Relaxed structures from a DFT study of interstitial H near the interface of ZrO2/SiO2 on Si(001)

They can include metastable forms and reference structures, such as a clean host or a free molecule. Learned potentials proposed many of the starting structures, and made any amorphous part.

A periodic cell (H5O130Si122Zr33, charge -1), relaxed in r2SCAN:
290
Lattice="10.8885 0 0 0 10.8885 0 1.0815 -0.3679 38.1182" pbc="T T T"
O 2.861 2.755 0.195
O 8.315 8.14 0.25
Si 4.042 3.879 0.305
Si 9.458 9.296 0.291
Si 1.593 1.761 0.441
Si 1.999 7.065 0.4
Si 4.102 9.408 0.448
Si 7.193 6.997 0.518
Si 7.515 1.821 0.578
Si 9.186 3.602 0.631
Si 2.823 0.074 1.639
Si 0.24 8.169 1.567
Si 8.481 0.045 1.741
Si 5.679 2.799 1.673
Si 3.031 5.482 1.744
Si 8.303 5.405 1.819
Si 5.63 8.217 1.776
Si 0.101 2.783 1.885
Si 4.273 1.397 2.999
Si 9.781 6.813 3.021
Si 1.528 9.549 3.025
Si 1.563 4.177 3.097
Si 7.033 9.595 3.075
Si 9.781 1.314 3.224
Si 6.926 4.12 3.184
Si 4.338 6.822 3.157
Si 5.625 0.044 4.412
Si 2.928 2.754 4.402
Si 2.907 8.206 4.415
Si 8.401 8.183 4.396
Si 0.253 -0.037 4.521
Si 8.346 2.723 4.47
Si 0.21 5.507 4.466
Si 5.642 5.481 4.561
Si 1.604 1.386 5.816
Si 6.977 1.378 5.813
Si 4.248 4.095 5.832
Si 9.731 4.106 5.805
Si 7.054 6.85 5.832
Si 1.563 6.86 5.812
Si 9.732 9.511 5.825
Si 4.281 9.557 5.793
Si 8.356 0.008 7.145
Si 2.945 0.029 7.191
Si 0.209 2.739 7.162
Si 5.631 2.741 7.171
Si 2.904 5.483 7.165
Si 8.387 5.462 7.194
Si 5.656 8.201 7.168
Si 11.088 8.171 7.196
Si 9.711 1.37 8.509
Si 1.556 4.124 8.524
Si 6.994 4.093 8.532
Si 4.289 6.818 8.525
Si 1.565 9.538 8.534
Si 7.022 9.555 8.537
Si 4.309 1.388 8.557
Si 9.739 6.816 8.571
Si 5.686 0.03 9.904
Si 11.049 -0.013 9.866
Si 8.341 2.713 9.888
Si 2.947 2.791 9.871
Si 11.09 5.448 9.92
Si 5.641 5.452 9.898
Si 2.943 8.185 9.893
Si 8.359 8.183 9.913
Si 1.555 1.387 11.112
Si 9.677 4.088 11.236
Si 4.348 9.539 11.236
Si 7.019 1.363 11.325
Si 4.309 4.108 11.311
Si 1.577 6.823 11.255
Si 6.983 6.82 11.262
Si 9.697 9.541 11.305
Si 2.959 0.089 12.439
Si 11.053 2.658 12.477
Si 2.954 5.514 12.646
Si 8.329 5.461 12.619
Si 11.099 8.174 12.617
Si 8.318 -0.038 12.737
Si 5.667 2.73 12.699
Si 5.672 8.182 12.674
Si 1.522 4.04 13.76
Si 1.661 9.607 13.78
Si 4.269 1.31 13.974
Si 9.775 1.324 13.969
Si 9.724 6.815 13.975
Si 7.002 4.119 14.075
Si 4.245 6.913 14.09
Si 6.992 9.481 14.201
Si 2.613 2.511 15.117
Si 10.929 5.183 15.121
Si 0.545 0.174 15.204
Si 8.715 2.963 15.236
Si 3.264 8.765 15.258
Si 5.08 10.396 15.286
Si 5.833 5.757 15.367
Si 8.23 7.842 15.507
O 1.554 1.381 15.647
O 9.833 4.081 15.711
O 7.043 6.763 15.801
H 0.833 5.813 16.199
O 3.047 3.314 16.457
O 8.161 2.184 16.556
O 11.181 10.226 16.592
H 5.354 -0.057 16.685
O 2.464 8.625 16.71
O 5.096 5.403 16.773
O 8.899 8.091 16.987
Si 1.265 9.341 17.572
O 6.468 3.552 17.928
Si 2.572 3.367 18.01
O 10.013 5.9 18.011
Si 7.849 2.712 18.062
O 1.053 3.975 18.102
Si 5.301 4.643 18.184
Si 9.766 7.488 18.24
O 11.208 8.226 18.255
O 9.221 3.462 18.53
O 2.637 1.882 18.613
O 3.814 4.19 18.682
Si 10.49 4.492 18.692
O 1.964 10.244 18.708
O 7.437 1.493 19.007
O 5.925 5.572 19.348
Si 2.059 0.728 19.577
O 8.976 7.721 19.655
O 11.451 1.21 19.979
O 6.64 10.069 20.006
Si 7.521 0.53 20.296
O 10.729 4.748 20.253
O 9.114 0.226 20.463
O 2.961 0.528 20.89
Si 6.396 5.185 20.861
Si 10.362 0.989 21.135
O 7.843 4.52 21.077
Si 9.204 7.982 21.255
Zr 5.98 8.794 21.365
O 5.32 4.129 21.493
O 10.428 8.906 21.543
O 6.395 6.649 21.568
O 7.071 1.195 21.684
O 3.282 5.71 21.723
O 10.018 2.388 21.927
Zr 9.723 4.43 21.886
O 4.134 8.186 21.929
O 9.324 6.581 22.114
O 7.881 8.6 22.078
O 2.891 3.1 22.198
O 1.545 7.601 22.235
Si 3.927 4.324 22.261
O 10.955 0.219 22.432
Si 3.024 7.125 22.451
O 5.335 10.287 22.619
Zr 3.19 0.98 22.826
O 11.317 4.782 23.185
Zr 0.682 9.168 23.18
O 2.565 9.907 23.328
Zr 7.608 6.634 23.425
Zr 6.597 0.828 23.602
O 4.918 1.943 23.652
O 1.601 1.744 23.764
O 3.875 4.554 23.91
O 6.489 5.01 23.913
O 8.88 4.836 24
Zr 10.43 1.456 24.108
O 8.422 1.95 24.071
O 3.362 7.154 24.114
O 5.901 7.603 24.124
Zr 1.861 3.77 24.201
Zr 4.428 9.166 24.212
Zr 10.46 5.974 24.824
O 11.488 7.787 24.76
O 8.77 7.407 24.888
O 6.226 10.124 24.94
O 10.679 10.51 24.855
O 3.724 0.28 25.122
Zr 7.514 3.59 25.137
Zr 5.046 5.906 25.099
O 11.005 3.038 25.321
O 1.432 5.421 25.522
O 6.599 1.646 25.624
Zr 4.552 2.197 25.808
O 2.712 2.963 25.942
O 5.577 3.984 25.997
Zr 2.141 7.266 26.14
O 3.744 8.716 26.112
O 6.745 6.241 26.46
O 8.553 9.737 26.542
O 3.781 6.037 26.658
O 9.917 6.002 26.732
Zr 6.8 -0.251 26.843
Zr 8.378 7.551 26.93
Zr 10.489 10.267 26.927
O 1.464 0.719 26.995
O 7.981 3.709 27.032
O 1.367 9.09 26.993
Zr 3.055 10.444 26.989
O 9.887 1.343 27.099
Zr 0.964 2.668 27.248
O 4.695 0.894 27.45
O 6.469 8.844 27.722
O 10.066 8.164 27.967
Zr 6.616 4.969 28.102
O 10.368 3.799 28.181
O 1.768 6.747 28.191
O 7.233 1.097 28.32
O 2.351 3.7 28.386
Zr 8.892 2.404 28.506
O 4.965 3.726 28.602
Zr 3.416 5.421 28.64
O 8.208 6.142 28.683
Zr 10.263 5.761 28.887
O 5.253 6.432 29.005
O 2.904 9.618 28.975
Zr 0.918 8.568 29.124
O 10.685 10.368 29.058
Zr 5.571 1.882 29.37
O 0.87 1.908 29.514
O 7.333 3.434 29.567
Zr 5.743 8.387 29.567
H 11.622 4.792 29.877
O 5.375 10.565 29.875
O 3.665 1.566 30.034
O 10.955 7.169 30.289
O 9.248 1.831 30.446
Zr 2.251 3.075 30.376
O 2.982 5.161 30.555
O 7.378 8.248 30.552
Zr 3.531 10.409 30.693
Zr 10.904 0.525 30.772
O 9.525 4.625 30.952
O 1.118 9.45 31.047
O 4.419 8.543 31.129
O 5.852 2.499 31.437
Zr 7.935 3.267 31.564
O 1.944 0.945 31.825
O 1.087 3.676 32.024
Si 10.602 4.542 32.142
Si 7.704 8.445 32.122
O 3.532 3.439 32.247
O 7.043 4.957 32.261
Zr 11.176 7.977 32.302
O 9.171 7.923 32.426
O 9.885 0.034 32.473
O 2.422 7.274 32.471
O 7.43 9.989 32.515
Si 4.837 2.641 32.7
Zr 2.546 5.233 32.669
O 11.239 5.902 32.73
O 7.866 1.736 32.84
O 3.186 9.905 32.941
O 6.517 7.617 32.954
Si 8.416 0.254 33.115
O 4.254 1.181 33.132
Si 2.74 0.549 33.202
O 4.731 5.987 33.208
Zr 4.076 8.033 33.184
O 9.775 3.686 33.306
Si 6.379 5.971 33.291
O 5.448 3.352 34.049
O 11.205 8.76 34.156
O 1.912 0.844 34.528
O 2.392 5.254 34.64
O 8.273 0.09 34.748
O 7.204 5.859 34.703
Si 9.992 3.497 34.94
O 3.398 7.666 35.061
O 11.511 2.944 35.321
O 8.807 2.547 35.473
O 9.642 4.954 35.549
O 9.248 7.509 35.467
O 3.492 2.587 35.562
Si 5.122 2.83 35.566
Si 10.745 8.181 35.573
Si 7.827 1.278 35.745
O 6.212 1.607 35.728
Si 1.956 2.011 35.652
Si 8.483 6.097 35.679
Si 2.42 6.503 35.659
O 11.807 7.032 35.99
O 5.448 3.827 36.828
O 10.783 9.268 36.823
O 1.866 1.306 37.119
O 2.855 5.907 37.12
O 7.838 6.043 37.18
O 8.163 0.808 37.255
H 10.774 3.668 37.435
H 5.837 9.61 37.359
O 4.103 7.902 38.101

A periodic cell (H5O130Si122Zr33, charge -1), relaxed in r2SCAN:
290
Lattice="10.8885 0 0 0 10.8885 0 1.0815 -0.3679 38.1182" pbc="T T T"
O 2.879 2.75 0.206
Si 4.063 3.87 0.317
O 8.327 8.122 0.252
Si 9.47 9.279 0.295
Si 1.614 1.752 0.448
Si 2.014 7.055 0.406
Si 7.201 6.983 0.524
Si 4.116 9.399 0.455
Si 7.526 1.797 0.576
Si 9.193 3.585 0.636
Si 2.837 0.064 1.647
Si 0.251 8.154 1.573
Si 8.494 0.029 1.745
Si 5.695 2.781 1.677
Si 8.311 5.39 1.824
Si 3.043 5.472 1.751
Si 5.642 8.206 1.782
Si 0.112 2.771 1.887
Si 4.284 1.386 3.006
Si 9.79 6.8 3.025
Si 1.537 9.538 3.028
Si 1.572 4.167 3.1
Si 7.044 9.584 3.081
Si 9.791 1.303 3.226
Si 6.936 4.106 3.189
Si 4.348 6.813 3.163
Si 5.635 0.033 4.418
Si 2.936 2.744 4.406
Si 2.916 8.196 4.42
Si 8.409 8.171 4.401
Si 8.356 2.711 4.475
Si 0.219 5.495 4.47
Si 0.262 10.84 4.524
Si 5.65 5.468 4.564
Si 1.611 1.376 5.819
Si 6.985 1.368 5.817
Si 4.254 4.085 5.835
Si 9.739 4.096 5.809
Si 7.061 6.838 5.836
Si 1.57 6.85 5.816
Si 4.289 9.547 5.798
Si 9.739 9.502 5.829
Si 8.363 -0.002 7.149
Si 2.951 0.019 7.195
Si 0.216 2.728 7.166
Si 5.636 2.732 7.174
Si 2.91 5.474 7.168
Si 8.393 5.451 7.198
Si 0.206 8.161 7.199
Si 5.662 8.19 7.172
Si 9.716 1.362 8.514
Si 1.561 4.116 8.527
Si 6.997 4.084 8.535
Si 4.293 6.809 8.53
Si 1.569 9.53 8.537
Si 7.028 9.546 8.539
Si 4.312 1.379 8.561
Si 9.743 6.808 8.574
Si 5.691 0.021 9.904
Si 11.052 -0.024 9.87
Si 8.342 2.705 9.89
Si 2.949 2.783 9.874
Si 5.644 5.444 9.902
Si 11.093 5.439 9.922
Si 2.946 8.178 9.896
Si 8.363 8.174 9.916
Si 1.554 1.381 11.115
Si 9.676 4.083 11.236
Si 4.352 9.533 11.237
Si 7.02 1.354 11.327
Si 4.311 4.1 11.313
Si 1.578 6.815 11.257
Si 6.986 6.812 11.265
Si 9.699 9.532 11.309
Si 2.964 0.086 12.437
Si 11.044 2.65 12.476
Si 2.954 5.505 12.646
Si 8.334 5.458 12.624
Si 11.098 8.163 12.621
Si 8.318 -0.046 12.741
Si 5.669 2.722 12.702
Si 5.674 8.174 12.674
Si 1.511 4.035 13.753
Si 1.665 9.601 13.77
Si 4.268 1.307 13.979
Si 9.767 1.319 13.976
Si 9.722 6.812 13.99
Si 7.006 4.112 14.074
Si 4.249 6.903 14.087
Si 6.99 9.474 14.205
Si 2.603 2.51 15.108
Si 10.924 5.172 15.128
Si 0.545 0.167 15.191
Si 3.266 8.755 15.248
Si 8.707 2.954 15.254
Si 5.078 10.39 15.287
Si 5.837 5.747 15.363
Si 8.225 7.841 15.524
O 1.553 1.372 15.644
O 9.831 4.07 15.723
O 7.043 6.755 15.809
H 0.831 5.799 16.205
O 3.017 3.343 16.436
O 8.136 2.187 16.576
O 11.173 10.206 16.57
H 5.349 -0.07 16.688
O 2.459 8.605 16.694
O 5.098 5.373 16.761
O 8.88 8.104 17.009
Si 1.261 9.326 17.548
Si 2.544 3.387 17.988
O 6.436 3.526 17.978
O 9.981 5.911 18.014
Si 7.829 2.702 18.089
O 1.025 3.99 18.097
Si 5.278 4.638 18.186
O 11.21 8.218 18.247
Si 9.758 7.501 18.256
O 9.197 3.47 18.54
O 2.609 1.892 18.565
O 3.783 4.201 18.672
Si 10.463 4.504 18.691
O 1.958 10.245 18.671
O 7.457 1.479 19.045
O 5.886 5.591 19.337
Si 2.027 0.737 19.519
O 9.013 7.756 19.689
O 11.41 1.208 19.908
O 6.594 10.078 20.062
Si 7.509 0.514 20.339
O 10.703 4.761 20.251
O 9.101 0.188 20.515
O 2.933 0.552 20.834
Si 6.344 5.207 20.852
Si 10.368 0.984 21.109
O 7.788 4.532 21.057
Si 9.185 8.003 21.3
Zr 5.901 8.815 21.43
O 5.268 4.153 21.486
O 6.342 6.654 21.582
O 7.066 1.191 21.727
O 4.037 8.189 21.713
O 10.372 8.949 21.671
O 3.216 5.734 21.816
O 9.986 2.377 21.896
Zr 9.662 4.424 21.857
O 9.317 6.58 22.127
O 7.838 8.579 22.09
O 2.86 3.128 22.19
Si 3.896 4.349 22.286
O 1.5 7.636 22.338
O 11.085 0.286 22.388
Si 3.006 7.199 22.463
Zr 3.18 0.999 22.749
O 5.277 10.294 22.709
O 11.244 4.718 23.158
Zr 0.694 9.253 23.239
Zr 7.556 6.653 23.412
O 2.621 9.966 23.422
Zr 6.587 0.837 23.645
O 4.864 1.91 23.645
O 1.668 1.757 23.825
O 3.875 4.54 23.948
O 6.431 5.018 23.938
O 8.828 4.873 23.972
Zr 10.457 1.53 24.061
O 8.43 1.987 24.093
O 3.377 7.266 24.129
O 5.861 7.65 24.105
Zr 1.837 3.808 24.205
Zr 4.429 9.276 24.427
Zr 10.437 6.063 24.701
O 8.744 7.507 24.807
O 11.448 7.923 24.843
O 10.692 10.612 24.852
O 6.333 10.123 24.995
Zr 7.518 3.622 25.138
Zr 5.015 5.953 25.111
O 11.015 3.037 25.346
O 3.864 0.242 25.384
O 1.408 5.522 25.368
O 6.566 1.691 25.625
Zr 4.498 2.266 25.793
O 2.678 3.09 25.991
O 5.594 4.04 26.116
Zr 2.101 7.304 26.15
O 3.802 8.722 26.3
O 6.733 6.292 26.39
O 9.822 5.964 26.567
O 8.671 9.854 26.567
O 3.72 6.061 26.678
Zr 8.368 7.63 26.849
Zr 6.902 -0.259 26.896
O 1.562 0.749 27.015
O 8.028 3.717 27.024
Zr 10.64 10.367 26.953
O 1.453 9.09 27.128
O 9.986 1.405 27.199
Zr 1.016 2.675 27.281
Zr 3.23 10.46 27.326
O 4.603 1.31 27.562
O 6.673 8.758 27.663
Zr 6.587 4.994 28.008
O 1.429 6.521 28.016
O 10.065 8.031 27.971
O 10.432 3.887 28.299
O 7.211 1.122 28.389
Zr 8.929 2.467 28.536
O 2.305 3.752 28.497
O 8.184 6.192 28.582
O 4.906 3.87 28.719
Zr 3.3 5.593 28.695
Zr 10.18 5.878 28.699
O 4.7 10.071 28.935
O 5.279 6.356 28.967
O 10.515 10.268 29.074
H 3.132 7.714 29.239
Zr 0.908 8.49 29.151
O 2.22 10.236 29.202
Zr 5.597 2.132 29.293
Zr 5.604 8.28 29.404
O 7.348 3.519 29.542
O 0.924 1.899 29.56
O 3.885 1.478 30.198
O 11.004 6.992 30.272
O 9.258 1.843 30.435
Zr 2.393 2.964 30.402
O 7.248 8.345 30.466
O 2.818 5.141 30.561
Zr 10.924 0.451 30.73
Zr 3.426 10.363 30.682
O 9.632 4.59 30.953
O 0.995 9.345 31.134
O 4.599 8.756 31.196
O 5.928 2.534 31.447
Zr 7.989 3.285 31.569
O 1.991 0.919 31.816
O 1.136 3.669 31.93
Si 7.644 8.502 32.013
O 3.613 3.452 32.235
Si 10.654 4.492 32.179
O 7.125 4.993 32.262
Zr 11.107 7.891 32.321
O 9.118 7.952 32.29
O 2.485 7.267 32.432
O 9.906 0.084 32.459
O 7.434 10.05 32.451
Si 4.905 2.633 32.71
Zr 2.599 5.235 32.67
O 11.277 5.845 32.802
O 7.895 1.776 32.863
O 6.529 7.65 32.929
O 3.163 9.896 32.985
Si 8.435 0.28 33.095
Si 2.778 0.55 33.215
O 4.292 1.187 33.159
O 4.769 5.99 33.165
Zr 4.104 8.051 33.179
O 9.838 3.631 33.328
Si 6.418 6.003 33.269
O 5.492 3.355 34.063
O 11.171 8.728 34.144
O 1.927 0.881 34.518
O 2.442 5.243 34.644
O 8.279 0.079 34.727
O 7.202 5.889 34.704
Si 10.02 3.478 34.969
O 3.438 7.657 35.062
O 11.546 2.962 35.358
O 8.848 2.515 35.501
O 9.631 4.937 35.546
O 9.26 7.49 35.48
O 3.526 2.592 35.577
Si 5.156 2.829 35.576
Si 10.757 8.159 35.578
Si 7.85 1.253 35.747
O 6.239 1.599 35.738
Si 1.99 2.021 35.666
Si 8.481 6.087 35.686
Si 2.456 6.497 35.657
O 11.838 7.022 35.975
O 5.48 3.82 36.843
O 10.801 9.247 36.826
O 1.898 1.293 37.121
O 2.876 5.901 37.124
O 7.84 6.028 37.187
O 8.18 0.769 37.255
H 10.78 3.662 37.444
H 5.849 9.601 37.364
O 4.113 7.896 38.111

A periodic cell (H5O130Si122Zr33, charge -1), relaxed in r2SCAN:
290
Lattice="10.8885 0 0 0 10.8885 0 1.0815 -0.3679 38.1182" pbc="T T T"
O 2.87 2.764 0.176
O 8.322 8.155 0.233
Si 4.047 3.892 0.296
Si 9.461 9.316 0.274
Si 1.588 1.785 0.41
Si 2.001 7.073 0.404
Si 4.104 9.414 0.43
Si 7.227 6.984 0.491
Si 7.546 1.869 0.564
Si 9.212 3.64 0.61
Si 2.825 0.09 1.613
Si 0.243 8.188 1.559
Si 8.484 0.068 1.72
Si 5.69 2.817 1.659
Si 3.039 5.492 1.743
Si 5.645 8.213 1.738
Si 8.325 5.422 1.825
Si 0.112 2.804 1.87
Si 4.28 1.409 2.98
Si 9.795 6.833 3.022
Si 1.537 9.567 3.012
Si 7.039 9.603 3.048
Si 1.573 4.187 3.092
Si 4.354 6.836 3.143
Si 9.789 1.331 3.206
Si 6.937 4.134 3.176
Si 5.632 0.052 4.393
Si 2.939 2.764 4.394
Si 2.919 8.22 4.401
Si 8.407 8.201 4.386
Si 0.261 -0.02 4.509
Si 8.355 2.735 4.461
Si 0.223 5.519 4.462
Si 5.653 5.496 4.553
Si 1.613 1.399 5.809
Si 6.985 1.386 5.799
Si 4.259 4.107 5.824
Si 9.739 4.119 5.798
Si 1.577 6.873 5.804
Si 7.064 6.865 5.826
Si 9.74 9.528 5.816
Si 4.29 9.57 5.784
Si 8.363 0.02 7.139
Si 2.953 0.04 7.184
Si 0.218 2.751 7.157
Si 5.641 2.751 7.163
Si 2.914 5.495 7.16
Si 8.396 5.474 7.188
Si 0.208 8.184 7.187
Si 5.664 8.214 7.162
Si 9.719 1.382 8.505
Si 1.565 4.136 8.521
Si 7.003 4.103 8.527
Si 4.298 6.83 8.522
Si 1.572 9.55 8.529
Si 7.03 9.567 8.533
Si 4.317 1.399 8.552
Si 9.748 6.829 8.566
Si 5.693 0.041 9.902
Si 11.056 -0.002 9.863
Si 8.348 2.725 9.886
Si 2.955 2.802 9.869
Si 5.649 5.463 9.896
Si 11.097 5.459 9.918
Si 2.95 8.196 9.89
Si 8.367 8.193 9.911
Si 1.562 1.398 11.111
Si 9.685 4.099 11.236
Si 4.354 9.549 11.236
Si 7.026 1.374 11.323
Si 4.317 4.12 11.31
Si 1.585 6.833 11.255
Si 6.99 6.829 11.262
Si 9.705 9.552 11.303
Si 2.965 0.099 12.44
Si 11.061 2.669 12.478
Si 2.961 5.524 12.649
Si 8.336 5.47 12.622
Si 11.105 8.183 12.617
Si 8.325 -0.027 12.736
Si 5.674 2.74 12.7
Si 5.678 8.19 12.676
Si 1.529 4.05 13.765
Si 1.667 9.616 13.783
Si 4.274 1.321 13.976
Si 9.781 1.334 13.971
Si 9.731 6.824 13.979
Si 7.008 4.127 14.081
Si 4.252 6.922 14.097
Si 7 9.49 14.202
Si 2.619 2.52 15.124
Si 10.934 5.192 15.126
Si 0.55 0.183 15.207
Si 8.722 2.97 15.244
Si 3.27 8.777 15.264
Si 5.088 10.407 15.286
Si 5.84 5.764 15.377
Si 8.238 7.851 15.513
O 1.559 1.389 15.65
O 9.838 4.09 15.718
O 7.05 6.773 15.806
H 0.835 5.821 16.207
O 3.048 3.318 16.469
O 8.175 2.188 16.567
O 11.186 10.238 16.598
H 5.361 -0.046 16.686
O 2.472 8.644 16.719
O 5.112 5.41 16.788
O 8.905 8.097 16.996
Si 1.27 9.356 17.58
O 6.468 3.541 17.935
Si 2.574 3.375 18.022
O 10.022 5.913 18.033
Si 7.856 2.714 18.072
O 1.056 3.985 18.118
Si 5.309 4.64 18.195
Si 9.772 7.501 18.252
O 11.213 8.24 18.264
O 9.22 3.476 18.542
O 2.638 1.894 18.636
O 3.819 4.198 18.691
Si 10.493 4.501 18.709
O 1.962 10.259 18.722
O 7.455 1.497 19.025
O 5.939 5.555 19.368
Si 2.054 0.739 19.596
O 8.984 7.74 19.668
O 11.444 1.224 19.993
O 6.643 10.08 20.031
Si 7.522 0.541 20.322
O 10.729 4.747 20.273
O 9.113 0.237 20.511
O 2.947 0.538 20.917
Si 6.393 5.176 20.888
O 7.84 4.517 21.125
Si 10.37 1 21.163
Si 9.197 7.99 21.272
Zr 5.975 8.797 21.381
O 5.308 4.127 21.52
O 6.384 6.646 21.586
O 10.413 8.919 21.581
O 7.059 1.213 21.704
O 3.276 5.709 21.764
Zr 9.734 4.444 21.914
O 10.028 2.398 21.962
O 4.129 8.19 21.963
O 9.315 6.585 22.122
O 7.87 8.599 22.093
O 2.875 3.104 22.232
Si 3.92 4.321 22.297
O 1.54 7.61 22.256
O 10.985 0.236 22.454
Si 3.016 7.129 22.48
O 5.334 10.29 22.634
Zr 3.17 0.991 22.855
O 11.315 4.798 23.231
Zr 0.673 9.17 23.21
Zr 7.601 6.627 23.436
O 2.557 9.911 23.357
Zr 6.589 0.836 23.62
O 4.908 1.948 23.674
O 1.6 1.764 23.822
O 6.482 5.002 23.938
O 3.874 4.544 23.951
O 8.877 4.845 24.029
Zr 10.431 1.469 24.133
O 8.419 1.955 24.095
O 3.351 7.155 24.143
O 5.896 7.604 24.139
Zr 4.42 9.171 24.225
Zr 1.852 3.788 24.254
O 11.477 7.777 24.785
Zr 10.441 5.972 24.893
O 8.759 7.415 24.901
O 10.67 10.521 24.871
O 6.199 10.132 24.957
O 3.706 0.299 25.14
Zr 5.046 5.914 25.124
Zr 7.519 3.592 25.16
O 10.991 3.059 25.364
O 6.591 1.654 25.644
O 1.417 5.428 25.583
Zr 4.543 2.204 25.829
O 2.708 2.98 26.008
O 5.59 3.992 26.058
O 3.747 8.729 26.134
Zr 2.146 7.278 26.163
O 6.727 6.24 26.463
O 8.522 9.793 26.507
O 3.776 6.029 26.678
O 9.873 6.007 26.795
Zr 6.761 -0.252 26.864
Zr 8.329 7.598 26.926
Zr 10.461 10.282 26.944
O 1.447 0.735 27.007
O 1.348 9.103 26.991
Zr 3.03 10.454 27.004
O 9.889 1.373 27.137
O 8.003 3.724 27.053
Zr 0.95 2.678 27.294
O 4.698 0.887 27.462
O 6.51 8.804 27.727
O 10.019 8.24 27.924
Zr 6.557 4.928 28.084
O 1.814 6.801 28.229
O 7.247 1.077 28.339
O 10.377 3.822 28.285
Zr 8.881 2.407 28.549
O 2.269 3.76 28.459
O 4.917 3.692 28.622
Zr 3.389 5.447 28.677
O 8.125 6.184 28.694
Zr 10.085 5.751 28.959
O 5.247 6.401 29.021
O 2.864 9.637 28.979
Zr 0.885 8.572 29.117
O 10.678 10.384 29.078
Zr 5.596 1.866 29.383
O 0.913 1.887 29.541
O 7.291 3.408 29.566
Zr 5.783 8.351 29.587
O 5.39 10.499 29.852
O 3.707 1.513 30.06
O 10.849 7.193 30.248
H 11.432 4.869 30.304
Zr 2.336 3.001 30.408
O 9.278 1.841 30.468
O 2.931 5.135 30.58
O 7.409 8.219 30.582
Zr 3.548 10.345 30.7
Zr 10.926 0.512 30.8
O 9.348 4.658 30.852
O 4.415 8.48 31.111
O 1.113 9.404 31.054
O 5.867 2.459 31.445
Zr 7.932 3.254 31.614
O 1.991 0.888 31.826
Si 10.689 4.524 31.794
O 1.126 3.548 32.031
Si 7.711 8.397 32.16
O 3.571 3.418 32.255
O 6.998 4.922 32.279
Zr 11.173 7.919 32.302
O 9.886 -0.001 32.474
O 2.417 7.237 32.491
O 9.166 7.854 32.477
O 11.267 5.835 32.587
O 7.437 9.938 32.555
Si 4.867 2.612 32.716
Zr 2.52 5.181 32.694
O 7.851 1.683 32.842
O 3.231 9.87 32.945
O 6.493 7.579 32.958
Si 8.422 0.214 33.13
O 9.786 3.678 33.084
Si 2.781 0.509 33.212
O 4.286 1.157 33.158
Zr 4.072 7.983 33.2
O 4.71 5.948 33.25
Si 6.356 5.936 33.317
O 5.479 3.343 34.049
O 11.219 8.725 34.144
O 1.946 0.803 34.532
Si 10.01 3.505 34.725
O 2.344 5.253 34.66
O 7.194 5.851 34.719
O 8.296 0.076 34.764
O 3.387 7.652 35.075
O 11.515 2.934 35.188
O 8.822 2.578 35.323
O 9.684 4.962 35.36
O 3.5 2.593 35.532
O 9.247 7.513 35.465
Si 1.953 2.025 35.603
Si 5.135 2.829 35.565
Si 8.522 6.072 35.633
Si 10.743 8.184 35.572
Si 7.865 1.319 35.702
O 6.24 1.619 35.729
Si 2.401 6.499 35.679
O 11.798 7.042 36.026
O 5.449 3.839 36.819
O 10.78 9.29 36.805
O 1.845 1.367 37.093
O 2.85 5.9 37.133
O 8.238 0.902 37.216
O 7.947 5.961 37.161
H 5.832 9.615 37.336
H 10.761 3.695 37.392
O 4.102 7.907 38.09
